Calculated properties

Compound & Symmetry & Case & Method & Result \\
\hline
Zn$_3$MgS$_4$ & P$\bar{4}$3m & (111) plane strained biaxially by -1.5% & DFT-PBE & energy relative to the unstrained cell 4.389 meV/atom; mean in-plane stress, positive in tension -2.033 GPa \\
In$_2$PSb & P$\bar{4}$m2 & - & r2SCAN+rVV10 & volume 30 Å³/atom \\